Computed values

Calculations on a Ga atom (bonded to 4 O; 3.45 Å from the defect) at an O vacancy (charge +2; the missing O was bonded to 2 In and 1 Ga; nearest metals Ga at 2.1 Å, In at 2.4 Å, In at 2.8 Å, Ga at 3.5 Å and In at 3.8 Å) in amorphous InGaZnO4 generated with a cooling rate of 270 K/ps with r2SCAN (remark: such values missed their lab check; a learned potential made the glass; includes a lasting rearrangement of the glass) yield a ⁷¹Ga C_Q of 19.9 MHz and an asymmetry parameter η of the electric field gradient tensor of 0.04.